Calculations on Ni substituting for Ir in Mo3Ir in Pm-3n (1 in 8) with RPBE (remark: doubtful: it includes the strain energy of another functional's geometry) yield a substitution energy of 0.59 eV.
With PBE+D3(BJ), we obtain for Mo3SSe4Te in Cm an energy of formation of -0.66 eV per atom.